formula, symmetry, case, theory, calculated band-gap energy [eV]
InTi, -, "film with its surfaces parallel to the (001) planes, film thickness ca. 10 Å, Miller–Bravais indices {10-10} in the hexagonal parent, Ga substitution at the outermost In positions", r2SCAN, 0.00
CN2NbZr2, No. 164, "(10-10) facet, film thickness 11.1 Å", r2SCAN+SOC, 0.00